Calculated properties

RuAl (ruthenium aluminide) [#221], Pd atom occupying a Ru lattice site (Pd_Ru) / optB86b-vdW on r2SCAN geometries (remark: not checked against measurements) / E_sol(Pd), μ_Pd = E_bulk(Pd), μ_Ru = E_bulk(Ru): -0.96 eV
adsorbate-free Ru (0001) facet, Cl atom (bonded to Si) of intact adsorbed SiCl2, coverage 0.99 per nm² / r2SCAN on r2SCAN+rVV10 geometries (remark: at best metastable, as a reacted form is lower) / Cl Bader charge (ground state): -0.74 e / Bader charge of Cl with the core hole (hole charge included): -0.07 e / number of electrons gained by the adsorbate on core-hole formation from Bader analysis, which overestimates the charge transfer: 0.80
CO2(ads) → CO(ads) + O(ads) on Mo(110) at an O precoverage of 10.7 nm⁻², 1.12 nm² cell / RPBE//rev-vdW-DF2 (remark: not checked against measurements; the layer has a lower arrangement that the search missed) / reaction energy relative to isolated adsorbed species, without coadsorbate interactions: -1.93 eV
indium zinc oxide (amorphous, 1 In per 1 Zn), O atom (bonded to 3 In and 1 Zn; 2.74 Å from the defect) at an O vacancy (charge 0; the missing O was bonded to 2 In and 1 Zn; nearest metals In at 1.7 Å, Zn at 1.7 Å, In at 1.8 Å, Zn at 3.4 Å and Zn at 3.5 Å) / r²SCAN (remark: not checked against measurements; a learned potential made the glass; with the core hole its sign may differ) / initial-state chemical shift of the O 1s binding energy from its mean in the defect-free film: 0.20 eV / O 1s binding energy shift without final-state effects, relative to the same atom in the absence of the defect: 0.18 eV